{"formula": "Au_Ti substitutional defect in amorphous TiN", "case": "mean across local environments, one per site", "xc": "r²SCAN", "remark": "not checked against measurements; a learned potential made the glass; some hops differ from the host atom's; other atoms move most in some hops; some hops don't start from their lowest state; sites were chosen for an easy hop of the host's atom", "vacancy-mechanism activation energy referenced to Ti self-diffusion, ΔE_m − E_b with E_b positive for attraction [eV]": -1.04}
{"formula": "wurtzite AlN with Y on 8.33% of the cation sites", "case": "(0001) film at +2% biaxial strain, one quasi-random Al44Y4N48 cell, single domain", "xc": "r²SCAN", "remark": "not checked against measurements", "33 component of the piezoelectric stress tensor e [C/m2]": 2.05, "31 component of the piezoelectric stress tensor e [C/m2]": -0.51, "15 component of the piezoelectric stress tensor e [C/m2]": -0.18, "effective thin-film piezoelectric coefficient e31,f [C/m2]": -1.29}
{"formula": "amorphous In-Zn-O with In:Zn = 1:5", "case": "O atom (neighbours Zn at 1.99 Å (which has 4 O), Zn at 2.01 Å (3 O), Zn at 2.05 Å (4 O), In at 2.12 Å (5 O); 2.96 Å from the defect) at an O vacancy holding one H (charge -1; as H on metal; the missing O was bonded to 4 Zn; nearest metals Zn at 1.8 Å, Zn at 1.9 Å, Zn at 2.1 Å, Zn at 2.7 Å and Zn at 3.1 Å)", "xc": "LAK ΔSCF on r2SCAN geometries", "remark": "not checked against measurements; a learned potential made the glass; it may ionize in a larger cell; metals trap two of the electrons, and in HSE06 such forms are almost never as stable as charge +1; without the cell's charged background, about 0.2 eV higher per unit of positive charge", "O 1s binding energy relative to the average for oxygen in the defect-free film [eV]": -0.13}
{"formula": "gaseous HfF4(NH3)", "case": "name: amminetetrafluorohafnium", "xc": "binary-encounter-Bethe (BEB) theory on Hartree-Fock orbitals with an ωB97M-V threshold", "remark": "not checked against measurements; Hartree-Fock's electronic state may differ from DFT's", "total electron ionization cross section at 15 eV [Å²]": 0.105, "total electron ionization cross section at 20 eV [Å²]": 1.07, "total electron ionization cross section at 30 eV [Å²]": 4.07, "total electron ionization cross section at 50 eV [Å²]": 7.31, "total electron ionization cross section at 70 eV [Å²]": 8.77, "total electron ionization cross section at 100 eV [Å²]": 9.47}
{"formula": "the reaction Mo(N(CH3)2)4* → Mo(CH3NCH2)(N(CH3)2)3* + H* on Si-terminated tetragonal MoSi2(112) precovered with 15.7 Si per nm²", "case": "1.65 nm² cell", "xc": "RPBE//rev-vdW-DF2", "remark": "the barrier may be too high, as the path starts above the reactants' lowest state; the layer rearranges into a lower form than its reference; the search may have missed a lower arrangement of the layer; the layer is metastable", "transition-state energy referenced to the vapor-phase reactant [eV]": 0.90}
{"formula": "the reaction AlH(CH3)Br* → Al(CH3)Br* + H* on Al-terminated γ-TiAl(110)", "xc": "r2SCAN+rVV10//rev-vdW-DF2", "remark": "this method puts whole depositions too far uphill; the slab's lower magnetic state isn't used", "ΔE of reaction with adsorbates at infinite separation [eV]": -0.53}
{"formula": "wurtzite InN", "sg": "No. 186", "case": "Mg_In defect, q = -1, defect density 1×10²⁰ cm⁻³, RTA at 300 K, without phonon-carrier scattering", "xc": "HSE06 (partly with r2SCAN force constants) + T-matrix and Boltzmann transport", "remark": "the same calculation in r2SCAN missed its lab check on dopants that give free carriers; the defect's scattering is probably a little low", "phonon frequency at 50% cumulative lattice thermal conductivity [THz]": 1.7, "phonon mean free path (MFP) at which cumulative κ reaches 50% of the total [nm]": 460}
{"formula": "β-Si3N4", "sg": "No. 176", "case": "Se_N defect, N 2c site on the threefold axis, +1 charge state, free-carrier scattering neglected, defect concentration 1 × 10²⁰ cm⁻³, directionally averaged", "xc": "HSE06 (partly with r2SCAN force constants) + T-matrix and Boltzmann transport", "remark": "the same calculation in r2SCAN missed its lab check on dopants that give free carriers; the defect's scattering is probably a little low; this method makes the pure crystal's conductivity far too high; a defect's relative effect may be much too large", "loss of lattice thermal conductivity (LTC) at room temperature [%]": 58}
{"formula": "the reaction Rh(acac)3* → Rh(acac)2* + acac* on Al/Rh-terminated RhAl(110)", "case": "acac: acetylacetonate", "xc": "harmonic transition-state theory on optB88-vdW//rev-vdW-DF2", "remark": "the same calculation in rev-vdW-DF2 missed its lab check on barriers; DFT didn't follow the whole path", "decadic logarithm of the forward rate coefficient in s⁻¹ at 200 °C": 6.7, "decadic logarithm of the forward rate coefficient in s⁻¹ at 300 °C": 7.8, "decadic logarithm of the forward rate coefficient in s⁻¹ at 400 °C": 8.6, "log10 of the reverse rate constant in s⁻¹ at 300 °C, per site at unit coverages": -10.2, "log10 of the reactive sticking coefficient at 300 °C": -2.2}
{"formula": "second intermediate in the aqueous cleavage of the Si-Si bond of Si(OH)3-SiH3 (a cluster model of silicon) by F⁻", "case": "no further explicit waters, etchant at 1 mol/L, associative path; at this point: with the bond broken and a new group on the center", "xc": "B3LYP-D4/C-PCM", "silicon–silicon separation along the bond to the leaving group [Å]": 3.944, "Si–F bond distance (new bond) [Å]": 1.614, "angle of the new bond relative to the bond to the leaving group [°]": 108}
{"formula": "Mo (110), bare", "case": "reaction PhPO3H2 → C6H6O3P* + H* (by O-H scission; PhPO3H2 = phenylphosphonic acid), A = 1.12 nm² per cell", "xc": "rev-vdW-DF2//r2SCAN+rVV10", "remark": "not checked against measurements", "adsorbed-product state energy with respect to the isolated reactants [eV]": -5.56}
{"formula": "the asymmetric 61.9° grain boundary (1 -5 5)/(-7 -1 1) (Σ17) in L12 Zr3Al", "xc": "r2SCAN + Landauer transport", "remark": "this method missed its lab check on pure metals' clean boundaries; may depend on the cell's size; a form of nearly equal energy has another resistance; may not be converged", "specific resistance (resistance × area) [fΩ m²]": 3.14, "electron reflection coefficient R (mean), (1 -5 5) side incidence [%]": 61.7, "electron reflection coefficient R (mean), (-7 -1 1) side incidence [%]": 61.9, "ballistic Landauer conductance per unit area [×10¹⁵ S/m²]": 0.1969}
{"formula": "an isolated pair of neutral K and Ti atoms", "case": "lowest electronic state found, spin-unrestricted", "xc": "scalar-relativistic r2SCAN", "⟨S²⟩(R = 1.8 Å)": 3.78, "⟨S²⟩(R = 2 Å)": 3.80, "⟨S²⟩(R = 2.2 Å)": 3.81, "⟨S²⟩(R = 2.4 Å)": 3.82, "⟨S²⟩(R = 2.6 Å)": 3.82, "⟨S²⟩(R = 2.8 Å)": 3.83}
{"formula": "gaseous Pd(CO)4", "case": "name: tetracarbonylpalladium", "xc": "binary-encounter-Bethe (BEB) theory on Hartree-Fock orbitals with an ωB97M-V threshold", "remark": "not checked against measurements; Hartree-Fock's electronic state may differ from DFT's", "ionization rate constant K_iz for Maxwellian electrons at T_e = 2 eV [m³/s]": 4.7e-16, "ionization rate constant K_iz for Maxwellian electrons at T_e = 3 eV [m³/s]": 3.1e-15, "ionization rate constant K_iz for Maxwellian electrons at T_e = 5 eV [m³/s]": 1.8e-14, "ionization rate constant K_iz for Maxwellian electrons at T_e = 10 eV [m³/s]": 9.2e-14}
{"formula": "InGaZnO4 with an amorphous structure", "case": "O atom (bonded to 1 In, 1 Ga and 1 Zn; 2.78 Å from the defect) at interstitial H (charge -1; as a hydroxyl; nearest metals Ga at 2.5 Å, In at 2.7 Å, In at 2.9 Å, In at 2.9 Å and Zn at 3.0 Å)", "xc": "r²SCAN", "remark": "not checked against measurements; a learned potential made the glass; it may ionize in a larger cell; metals trap two of the electrons, and in HSE06 such forms are almost never as stable as charge +1; includes a lasting rearrangement of the glass; without the cell's charged background, about 0.2 eV higher per unit of positive charge; with the core hole its sign may differ", "initial-state O 1s core-level shift (CLS) from the mean O binding energy in the defect-free film [eV]": -0.30, "initial-state ΔBE(O 1s) vs. the same atom without the defect [eV]": 0.08}
{"formula": "Ru(0001) with one hcp-bound O atom per four top-layer Ru atoms (2×2 periodicity)", "case": "F atom (in a molecule with no bond to the surface; bonded to Cl; F-Cl 1.67 Å) of intact adsorbed ClF3, adsorbate coverage of 0.99 per nm²", "xc": "RPBE ΔSCF on r2SCAN+rVV10 geometries", "remark": "not checked against measurements; partly dissociated, with a bond stretched by over 18%; at best metastable, as a reacted form is lower; a charge-transfer final state, so the main line may lie higher", "F 1s binding energy shift relative to F bonded to Cl in gas-phase ClF3 (1.71 Å from its heavy neighbor), with the adsorbate-free surface's work function added [eV]": -3.61}
{"formula": "Mo2N", "sg": "I41/amd", "case": "Ta on Mo's site", "xc": "r²SCAN", "remark": "not checked against measurements; the host's order may not be its lowest; the perfect host can distort, which makes this less sure", "E_sol(Ta), μ_Ta = E_bulk(Ta), μ_Mo = E_bulk(Mo) [eV]": -1.19}
{"formula": "aqueous cleavage of the Si-O bond of Si(OCH3)2(CH2OC(O)(CH2CH2CH3))-OCH3 by OH⁻", "case": "associative pathway, 3 additional explicit waters, etchant concentration 1 mol/L", "xc": "B3LYP-D4/C-PCM", "remark": "this method missed its lab check", "rise in G at 25 °C evaluated between the same two points as the ωB97M-V barrier [kJ mol⁻¹]": 71.6}
{"formula": "2-atom Mo cluster on the Cu(100) surface", "case": "energetically best arrangement flat on the substrate", "xc": "r2SCAN+rVV10", "minimum Mo–Mo distance within the cluster [Å]": 2.06, "shortest distance to a surface Cu atom [Å]": 2.56, "Bader charge transfer from the cluster to the support (positive when the cluster loses electrons) [e]": 0.53, "sum of the Hirshfeld spin moments of the cluster atoms [μB]": 0.0, "binding energy of the cluster to the surface, relative to the free cluster in the same frozen geometry (positive if bound) [eV]": 4.93}
{"formula": "otherwise H-covered GaN(0001)", "case": "reaction NH2* + H* → NH* + H2(g) (elimination from an adsorbed fragment; the group's H leaves with the other site's H) at two neighbouring top atoms (Ga-NH2 and Ga-H), H on three top atoms in four, 1.05 nm² cell", "xc": "transition-state theory on rev-vdW-DF2//r2SCAN+rVV10", "remark": "not checked against measurements; the surface rearranged as it relaxed", "log10(k/s⁻¹) at 700 °C": 4.5, "log10(k/s⁻¹) at 900 °C": 6.1, "log10(k/s⁻¹) at 1100 °C": 7.2}
{"formula": "gaseous SnFI", "case": "name: fluoroiodotin", "xc": "ωB97M-V without VV10//ωB97X-D3(BJ)", "dipole moment μ [D]": 3.09}
{"formula": "reaction cyclo[C(CHCH3)CCHCHCH]* → cyclo[C(CCH3)CCHCHCH]* + H* on Si-terminated NiSi2(111)", "xc": "harmonic transition-state theory on rev-vdW-DF2", "remark": "this method missed its lab check on barriers", "decadic logarithm of the forward rate coefficient in s⁻¹ at 200 °C": 1.9, "decadic logarithm of the forward rate coefficient in s⁻¹ at 300 °C": 3.9, "decadic logarithm of the forward rate coefficient in s⁻¹ at 400 °C": 5.3, "log10 of the reverse rate constant in s⁻¹ at 300 °C, per site at unit coverages": 6.5}
{"formula": "*CH2CHC(O)CHCHCHC → *CH2CHC(O)CHCCHC + *H over Ni(111)", "xc": "RPBE//rev-vdW-DF2", "remark": "not checked against measurements; close to its periodic image, so may depend on the cell's size", "ΔE of reaction with adsorbates at infinite separation [eV]": 0.25}
{"formula": "In2O3 with an amorphous structure", "case": "In atom (bonded to 5 O; 3.54 Å from the defect) at interstitial H (charge -1; as a hydroxyl; nearest metals In at 2.6 Å, In at 2.7 Å, In at 2.7 Å, In at 3.2 Å and In at 3.2 Å)", "xc": "r²SCAN", "remark": "not checked against measurements; a learned potential made the glass; it may ionize in a larger cell; metals trap two of the electrons, and in HSE06 such forms are almost never as stable as charge +1; includes a lasting rearrangement of the glass; without the cell's charged background, about 0.2 eV higher per unit of positive charge; with the core hole its sign may differ", "initial-state In 1s core-level shift (CLS) from the mean In binding energy in the defect-free film [eV]": -0.19, "initial-state ΔBE(In 1s) vs. the same atom without the defect [eV]": 0.10}